Computed values

Within DFT-r2SCAN, CsTlCl<sub>2</sub> (space group R3m) is found to have a C13 of 14.70 GPa, a C33 of 29.46 GPa, a C44 of 10.65 GPa and a ν (Hill average) of 0.347.
Sc3Zr3MnSb2 (space group P-62m) was studied in DFT-PBEsol (remark: doubtful: it relaxed to a cell whose proportions differ from the given one's by over 8%), where its C13 equals 63.99 GPa, its C33 equals 96.25 GPa, its C44 equals 58.49 GPa, its largest on-site spin moment equals 0.764 μ_B and its ν (Hill average) equals 0.319.
Co2Cu2Al (space group I4/mmm) was studied in DFT-r2SCAN (remark: doubtful: it relaxed to a cell whose proportions differ from the given one's by over 8%), where its C13 equals 152.9 GPa, its C33 equals 158.2 GPa, its C44 equals 139.8 GPa, its largest on-site spin moment equals 1.594 μ_B, its orbital contribution to the magnetic moment of the most magnetic element equals 0.063 μ_B and its ν (Hill average) equals 0.340.
RaAs<sub>2</sub>O<sub>6</sub> (space group P-31m) was studied in DFT-PBEsol, where its C13 equals 54.83 GPa, its C33 equals 160.3 GPa, its C44 equals 40.36 GPa, its ν (Hill average) equals 0.292, its longitudinal sound velocity v<sub>l</sub> (polycrystalline) equals 5.438 km s⁻¹ and its transverse wave speed c<sub>T</sub> in a polycrystalline solid equals 2.947 km s⁻¹.
Within DFT-r2SCAN, La<sub>2</sub>FeGaC (space group P4/mmm) is found to have a C13 of 12.61 GPa, a C33 of 126.2 GPa, a C44 of 32.83 GPa, a largest on-site spin moment of 2.024 μ_B, a ν (Hill average) of 0.242 and a longitudinal sound velocity v<sub>l</sub> (polycrystalline) of 4.064 km s⁻¹.
ScPdAg (space group I4mm) was studied in DFT-PBEsol, where its C13 equals 93.37 GPa, its C33 equals 182.6 GPa, its C44 equals 54.30 GPa and its ν (Hill average) equals 0.360.
Fe<sub>6</sub>Ge<sub>2</sub>P (space group P-62m) was studied in DFT-PBEsol, where its C13 equals 168.7 GPa, its C33 equals 232.8 GPa, its C44 equals 110.8 GPa, its largest on-site spin moment equals 2.263 μ_B, its ν (Hill average) equals 0.325 and its longitudinal sound velocity v<sub>l</sub> (polycrystalline) equals 6.219 km s⁻¹.
Within DFT-r2SCAN, CsMgBi (space group P4/nmm) is found to have a C13 of 9.92 GPa, a C33 of 23.47 GPa, a C44 of 6.56 GPa, a ν (Hill average) of 0.241, a longitudinal sound velocity v<sub>l</sub> (polycrystalline) of 2.470 km s⁻¹ and a transverse wave speed c<sub>T</sub> in a polycrystalline solid of 1.442 km s⁻¹.
AlSnO3 (space group P-31m) was studied in DFT-PBEsol, where its C13 equals 54.18 GPa, its C33 equals 158.7 GPa, its C44 equals 23.86 GPa, its ν (Hill average) equals 0.314, its longitudinal sound velocity v<sub>l</sub> (polycrystalline) equals 6.055 km s⁻¹ and its transverse wave speed c<sub>T</sub> in a polycrystalline solid equals 3.153 km s⁻¹.
Within DFT-PBEsol, Sr<sub>2</sub>CoCuP<sub>2</sub> (space group P-6m2) is found to have a C13 of 47.61 GPa, a C33 of 116.6 GPa, a C44 of 40.70 GPa, a ν (Hill average) of 0.267, a longitudinal sound velocity v<sub>l</sub> (polycrystalline) of 5.173 km s⁻¹ and a transverse wave speed c<sub>T</sub> in a polycrystalline solid of 2.915 km s⁻¹.
Within DFT-PBEsol, Pt<sub>2</sub>CuIn (space group I4/mmm) is found to have a C13 of 172.3 GPa, a C33 of 252.7 GPa, a C44 of 74.73 GPa, a ν (Hill average) of 0.357, a longitudinal sound velocity v<sub>l</sub> (polycrystalline) of 4.255 km s⁻¹ and a transverse wave speed c<sub>T</sub> in a polycrystalline solid of 2.003 km s⁻¹.
Within DFT-PBEsol, Ag2PbSnCl6 (space group R3) is found to have a C13 of 25.42 GPa, a C33 of 28.02 GPa, a C44 of 5.35 GPa and a ν (Hill average) of 0.436.